DFT results

transition-state theory on HSE06-D3(BJ)//r2SCAN+rVV10 (no better than guessing on published processes) predicts that the initial uptake of tricarbonyl(2,3-dimethylbutadiene)ruthenium with no inhibitor on Si(100)-(2×1), with one NH2 and one H on each dimer, and every NH2 on the same side of the row versus methylated amorphous SiO2 (a model of SiOCH), with 2.8 Si-CH3 and 1.4 OH per nm² (precursor at 10 Pa) (remark: r2SCAN+rVV10 missed its lab check on sticking probabilities; first steps on ideal surfaces, not a film's selectivity; one patch of a glass that a learned potential made; the slab may have a lower form; this approach missed its lab check on selectivity; uptake on SiOCH may be too low) has a log10 of the uptake rate on nitrided Si over that on SiOCH (150 °C) of -3.1.